Computed values

r2SCAN+rVV10 gives the (111) surface of NiGe2 in Fm-3m (no spin) a work function of 4.59 eV. r²SCAN gives CdGa5Te6 in Cm a volume of 31.9 Å³/atom.